Computed values

Formula, Symmetry, System, Functional, Elastic Debye temperature [K]
ordered Cd0.6Zn0.4Te, "I-4m2, no. 119", -, PBEsol, 180.4
intermetallic TaRhGa, "Pnma, no. 62", -, PBEsol, 288.9
NiAs-type niobium(II) sulfide, "P63/mmc, no. 194", -, vdW-DF2, 462.6
ordered Ge0.125Si0.875, "P-4m2, no. 115", -, PBEsol, 567.0
La4SbP2Te, "P2/m, no. 10", cell parameters taken from La4SbP2Se, HSE06, 286.5
Sr4Sb2S, "I4/mmm, no. 139", -, vdW-DF2, 193.3
RbLiHgSe2 (rubidium lithium mercury selenide), "I-4m2, no. 119", -, LDA, 196.7
KN3, R-3m, -, PBEsol, 207.8
Pb2Cd2SnSe5 (lead cadmium tin selenide), "R-3m, no. 166", "R-3m ordered phase, 25% dissimilar pairs", PET-OMat-S (machine-learned potential), 182.3
ReCu2Zn, P4/mmm, -, PBEsol, 313.1
TaCoSi, R-3m, -, HSE06, 443.3
RbYbS2 (rubidium ytterbium sulfide), "P63/mmc, no. 194", -, r2SCAN, 273.0
ordered Ga0.2Al0.8N, "Imm2, no. 44", -, PET-OMAD-S (machine-learned potential), 808.2
intermetallic ScPd2Ga, "Cmcm, no. 63", -, PBEsol, 305.5
LaNiGaSi (lanthanum nickel gallium silicide), "Cmcm, no. 63", -, HSE06, 373.6
Mn3Cu2IrSi6 (manganese copper iridium silicide), "C2/m, no. 12", -, r2SCAN, 417.2
Ba3Ga2Ge2, Immm, on the lattice of Ba3Al2Ge2, r2SCAN, 219.1
MnCu7, I4/mmm, -, MACE-MPA-0 (machine-learned potential), 350.8
intermetallic NbSn2, "Fddd, no. 70", cell parameters taken from WSn2, r2SCAN, 321.4
Nb2Al, I4/mmm, on the lattice of Nb2In, PBEsol, 318.5
Al3BNP3, "Cm, no. 8", -, PBEsol, 628.0
intermetallic YTiNi, "Pnma, no. 62", cell parameters taken from ScTiNi, PBEsol, 298.1
ordered Si0.5Ge0.4Sn0.1, "Imm2, no. 44", -, PET-OMat-S (machine-learned potential), 394.6
LuGe3, Cmcm, on the lattice of TiGe3, PBEsol, 367.2